* amorphous In-Ga-Zn-O (In:Ga:Zn = 1:1:2), O atom (bonded to 1 In and 3 Zn; 3.62 Å from the defect) at an O vacancy (charge +2; the missing O was bonded to 2 In and 1 Ga; nearest metals In at 2.2 Å, Ga at 2.5 Å, In at 2.5 Å, Zn at 3.4 Å and In at 3.9 Å): LAK on r²SCAN geometries (remark: such values missed their lab check; a learned potential made the glass; includes a lasting rearrangement of the glass) oxygen-17 quadrupolar coupling C_Q 0.87 MHz
* clean 2-layer Ge/Si(001)-2×1, neutral Ga atom on Si's site, 2.36 nm² slab cell: rev-vdW-DF2//r²SCAN+rVV10 (remark: r2SCAN+rVV10 missed its lab check) E(layer 3, between dimer rows) − E(layer 9) -0.56 eV, E<sub>seg</sub>(9→4), inter-row site, negative = favourable -0.35 eV, energy change on moving the atom from the ninth to the fourth layer, beneath a dimer row -0.20 eV, E<sub>seg</sub>(9→6), negative = favourable -0.12 eV
* Si(111) with a full top-site Cl termination (one Cl per top Si atom) after adsorbing 1.7 Cl per nm², lateral cell area of 1.15 nm²: r²SCAN+rVV10 (remark: a rebuilt layer, which a real surface needn't reach; this method missed its lab check on level shifts) change in the vacuum level from the unmodified surface, with potentials aligned deep in the slab 0.19 eV
* amorphous In-Ga-Zn oxide (In:Ga:Zn = 1:1:4), O atom (bonded to 1 In and 3 Zn; 3.44 Å from the defect) at interstitial H (charge +1; as a hydroxyl; nearest metals Ga at 2.5 Å, Zn at 2.5 Å, Zn at 2.5 Å, Zn at 2.6 Å and Zn at 2.9 Å): r2SCAN (remark: not checked against measurements; a learned potential made the glass; without the cell's charged background, about 0.2 eV higher per unit of positive charge; with the core hole its sign may differ) O 1s XPS binding energy shift (initial-state approximation) referenced to the mean of all O sites in the defect-free film -0.24 eV, O 1s binding energy shift in the initial-state approximation, relative to the same atom without the defect 0.01 eV
* aqueous H<sub>2</sub>O<sub>2</sub>/H<sub>3</sub>O⁺ oxidation of the In-P bond in the InP model cluster In(OH)<sub>2</sub>(H<sub>2</sub>O)-PH<sub>2</sub>, +3 explicit H2O, [preassociated etchant] = 1 M, stepwise oxidation: LC-ωPBE-D3(BJ)/SMD//B3LYP-D4 (remark: this method missed its lab check; the metal has fewer neighbors than in many solids, so may react far more easily than its film; the metal may hold too few waters; ωB97M-V's barriers on metals are below measured ones) Gibbs free energy barrier at 25 °C (largest rise from the reactants or any preceding minimum, including off-path minima) 128.5 kJ mol⁻¹, base-10 logarithm of the per-bond Eyring rate in s⁻¹ at 25 °C and a pre-associated etchant concentration of 1 mol L⁻¹ -9.7
* SiF<sub>3</sub>N(CH<sub>3</sub>)<sub>2</sub>_ad → SiF<sub>2</sub>N(CH<sub>3</sub>)<sub>2</sub>_ad + F_ad on δ-Ni<sub>2</sub>Si (100) (Ni-terminated, axes b < a < c): r²SCAN+rVV10//rev-vdW-DF2 (remark: the same calculation in rev-vdW-DF2 missed its lab check) forward activation barrier from the adsorbed reactant 1.03 eV, E<sub>a</sub>,app (from the gas-phase reactant) -0.32 eV
* Ga(H<sub>3</sub>SiO<sub>4</sub>)(H<sub>2</sub>O)<sub>5</sub>²⁺ (aq), octahedral, singlet, ligand bound by 1 O, protonated at O ×3; ligand, in any protonation state: silicate: B3LYP-D4/C-PCM with no outer waters highest harmonic vibrational frequency 3807 cm⁻¹
* CoH(PF<sub>3</sub>)(a) → CoH(a) + PF<sub>3</sub>(a) at the Si-terminated CoSi<sub>2</sub>(111) surface: r²SCAN+rVV10//rev-vdW-DF2 (remark: this method puts whole depositions too far uphill) reaction energy with each species adsorbed separately 0.34 eV
* interstitial Sn atom in amorphous hydrogenated silicon nitride, a-SiN:H, containing 20 at.% H, total charge 0, sample mean over the set of cells: r2SCAN (remark: the glass is a bond-switching model; the guest binds to a flaw of the glass in some cells) Bader charge of Sn at the start of migration 1.10 e, initial-state total magnetic moment for migration 0 μ_B, first-neighbor distance of Sn at the starting point of the migration path 1.79 Å, elastic strain energy of the glass network at the start of migration 4.95 eV
* atomic Zn adsorbed on Cu(111): RPBE//rev-vdW-DF2 (remark: the same calculation in rev-vdW-DF2 missed its lab check on binding energies) adsorption Gibbs free energy ΔG<sub>ads</sub>(T, p) at T = 200 °C and p = 10 Pa, harmonic approximation 0.26 eV, adsorption Gibbs free energy ΔG<sub>ads</sub>(T, p) at T = 300 °C and p = 10 Pa, harmonic approximation 0.46 eV, adsorption Gibbs free energy ΔG<sub>ads</sub>(T, p) at T = 400 °C and p = 10 Pa, harmonic approximation 0.65 eV
* tin-doped HfO<sub>2</sub> in the polar Pca2_1 phase, Sn on 6.25% of cation sites, (001) film, biaxial strain ε = +2%, one quasi-random cation arrangement in a Hf<sub>30</sub>Sn<sub>2</sub>O<sub>64</sub> cell: PBEsol (remark: not checked against measurements) unit-cell edge length a 5.339 Å, unit-cell dimension along the b axis 5.117 Å, lattice constant c 4.994 Å
* wurtzite-structure GaN containing 16.7 at.% calcium and 16.7 at.% germanium relative to total cations, stress-free, Ga<sub>32</sub>Ca<sub>8</sub>Ge<sub>8</sub>N<sub>48</sub> SQS supercell, one configuration: HSE06 (remark: not checked against measurements) unit-cell edge length a 3.274 Å, lattice constant c 5.269 Å
* transfer of one hydrogen atom from adsorbed CH<sub>3</sub>CHCH<sub>2</sub> to the Mo/N-terminated β-Mo<sub>2</sub>N(001) surface to leave adsorbed CH<sub>3</sub>CCH<sub>2</sub>: r²SCAN+rVV10//rev-vdW-DF2 (remark: the same calculation in rev-vdW-DF2 missed its lab check) forward activation barrier from the adsorbed reactant 0.48 eV, E<sub>a</sub>,app (from the gas-phase reactant) -1.24 eV
* tetragonal tungsten disilicide in I4/mmm, vacancy-assisted Mo migration, on the W sublattice, in a pair with one W vacancy: RPBE on r²SCAN geometries (remark: not checked against measurements; may not be converged with the cell's size; a structure wasn't relaxed in its final electronic state) E<sub>b</sub>(solute–vacancy), with E<sub>b</sub> > 0 for attraction 0.02 eV
* amorphous In-Ga-Zn oxide (In:Ga:Zn = 3:2:1), Zn atom (bonded to 4 O; to 5 O without the defect; 3.18 Å from the defect) at an O vacancy holding two H (charge +2; as one H on metal and a hydroxyl; the missing O was bonded to 2 In and 1 Zn; nearest metals In at 1.9 Å, Zn at 2.3 Å, In at 2.6 Å, Ga at 2.9 Å and Ga at 3.3 Å): LAK on r²SCAN geometries (remark: such values missed their lab check; a learned potential made the glass) nuclear quadrupole coupling constant C_Q of ⁶⁷Zn 12.5 MHz
* glassy InGaZnO<sub>4</sub>, Ga atom (bonded to 5 O; to 6 O without the defect; 2.13 Å from the defect) at an O vacancy (charge +2; the missing O was bonded to 2 In and 1 Ga; nearest metals Ga at 2.1 Å, In at 2.5 Å, In at 2.5 Å, Ga at 2.6 Å and Ga at 3.3 Å): r2SCAN (remark: not checked against measurements; a learned potential made the glass; without the cell's charged background, about 0.2 eV higher per unit of positive charge; with the core hole its sign may differ) Ga 1s XPS binding energy shift (initial-state approximation) referenced to the mean of all Ga sites in the defect-free film 0.03 eV, Ga 1s binding energy shift in the initial-state approximation, relative to the same atom without the defect 0.47 eV
* the gas-phase reaction BH2(NHMe) → BH + MeNH2: ωB97M-V//PBE0-D3(BJ) (remark: not checked against measurements) ΔrH(298 K) 506.7 kJ mol⁻¹, free energy change ΔG for the reaction at 298 K, 1 bar 464 kJ mol⁻¹, free energy change ΔG for the reaction at 500 K, 1 bar 434 kJ mol⁻¹, free energy change ΔG for the reaction at 700 K, 1 bar 404 kJ mol⁻¹
* reaction Ti(CH3CH(CH3)O)2* + H* → Ti(CH3CH(CH3)O)* + CH3CH(CH3)OH* on Si-terminated C49-TiSi2(021) (axes a < c < b): r²SCAN+rVV10//rev-vdW-DF2 (remark: the same calculation in rev-vdW-DF2 missed its lab check; the surface itself rearranges; only an estimate, as no saddle converged) E<sub>a</sub> relative to separately adsorbed reactants 1.73 eV
* first transition state in the aqueous cleavage of the Si-O bond of SiF2-O in the ring SiF2O(SiH2O)3 (a cluster model of SiO2) by OH⁻, 3 further explicit waters, etchant at 1 mol/L, associative path; at this point: Si-O forms and H transfer: B3LYP-D4/C-PCM r(Si–O_leaving) 1.612 Å, magnitude of the unstable-mode frequency 146 cm⁻¹, silicon–oxygen separation along the forming bond 2.396 Å, ∠(incoming group···central atom–leaving group) 81 degrees
* perovskite SrTiO<sub>3</sub> with 1 Mg substituting for Ti and 1 O vacancy per 8 formula units, lowest-energy configuration found, zero stress, space group Pm, pseudocubic axes with a ≤ b ≤ c: LDA (remark: not checked against measurements) unit-cell edge length a 3.845 Å, length of lattice vector b 3.854 Å, lattice parameter c 3.874 Å, formula-unit volume 57.41 Å3, average inter-octahedral bond angle at the shared anions 170.6 degrees
* maslovite (PtBiTe), r2SCAN-optimized geometry: r²SCAN + Boltzmann transport with a constant mean free path (remark: this method missed its lab check; without dispersion, so weakly bound layers or chains may lie too far apart; the mean Hall coefficient's sign depends on the scattering that is assumed; the bands' parts of the mean Hall coefficient nearly cancel, so unequal scattering could change even its sign) ordinary R<sub>H</sub> at 295 K (low-field limit, negative if electron-like) 0.125 ×10⁻¹⁰ m³/C
* dissociative electron ionisation of an isolated LaCl<sub>3</sub>(OH<sub>2</sub>) molecule into LaCl<sub>3</sub>⁺, neutral H<sub>2</sub>O and 2 outgoing electrons: B2GP-PLYP-D3(BJ)//ωB97X-D3(BJ) (remark: not checked against measurements) thermochemical reaction threshold ΔE(0 K) 11.15 eV
* O-covered Ir(111) (0.25 ML, fcc sites, 2×2), surface O atom (bonded to Ir, and to C and Al of the adsorbate; 0.9 Å above the adsorbate-free surface's top heavy atom) beside reacted AlMe2Cl (split into CH3AlCl (on Ir and O) and CH3 (on O)), surface coverage 0.98 nm⁻²: PBEsol ΔSCF on r²SCAN+rVV10 geometries (remark: its lab check passed, but had no case like this; other products may be lower) O 1s binding energy (referenced to the Fermi level, calibrated to one measured line) 531.35 eV
* wurtzite-structure GaN containing 8.33 at.% zinc and 8.33 at.% tin relative to total cations, zero external stress, random alloy modelled by one Ga<sub>40</sub>Zn<sub>4</sub>Sn<sub>4</sub>N<sub>48</sub> SQS, no domain walls: LDA (remark: not checked against measurements) C11 342 GPa, C12 135 GPa, C13 101 GPa, C33 372 GPa, C44 87 GPa